rVV10 predicts that trigonal SnPt2Se6 (#164) (+1% biaxial strain parallel to (0001)) has a lowest q = 0 optical phonon frequency ν_opt (minus sign if imaginary) of 25.14 1/cm.

DFT-LDA gives half-Heusler NbRuSb (#216) a computed min. direct gap of 1.371 eV.

r2SCAN+D3(BJ) predicts that Zr2SSeTe2 (P3m1) (at 1.5 GPa) has a lowest q = 0 optical phonon frequency ν_opt (minus sign if imaginary) of 29.94 1/cm.

GGA-PBEsol predicts that rhombohedral MgHg2ZnTe4 (#160) has a cell volume per atom of 33 Å3/atom.

GGA-PBEsol gives monoclinic Mg2Pb4S3Se3 (#8) an electron effective mass of 0.25 m_0.

r²SCAN gives tetragonal ordered Sr0.8Ca0.2O (#87) a one-third of the trace of the high-frequency dielectric tensor of 3.523, a mean long-wavelength refractive index of 1.877 and a birefringence (n_e − n_o) of -0.001.

HSE gives rhombohedral Tl3SbSe3 (#160) a computed E_gap of 1.4 eV.

GGA-PBEsol gives TaNb2Ti2N5 (P3m1) (on the lattice of TaNb2V2N5) an electrical resistivity at 300 K of 29 μΩ-cm.

r2SCAN+rVV10 gives rhombohedral KIrSe2 (#166) a ΔH_f of -0.8 eV/atom.

GGA-PBEsol predicts that tetragonal Sc3VRu4 (#123) has a ΔH_f of -0.5 eV/atom.

SevenNet-l3i5 (machine-learned potential) gives orthorhombic La2Pt4ZnAg3 (#21) (+2% biaxial strain parallel to (100)) (remark: without LO-TO splitting) a highest optical phonon frequency at Γ of 175 1/cm.

PET-OMAD-S (machine-learned potential) gives hexagonal Mg3PtZn3Ge2 (#189) a cell volume per atom of 17 Å3/atom.

HISS gives trigonal PbSiCSn (#156) a computed E_gap of 0.0 eV.

DFT-LDA gives tetragonal Ga2SbS4 (#87) a cell volume per atom of 22 Å3/atom.

GGA-PBEsol predicts that tetragonal CuGeP2 (#122) (-1% biaxial strain parallel to (001)) has a DOS near E_F (about ±0.2 eV) of 0.477 states/eV per atom, an E(ε) − E(0) of 1.082 meV atom⁻¹ and an average of the two in-plane principal stresses (tension taken as positive) of -0.971 GPa.

SevenNet-l3i5 (machine-learned potential) gives rhombohedral ScNaSSe (#160) (remark: without LO-TO splitting) a highest optical phonon frequency at Γ of 312 1/cm.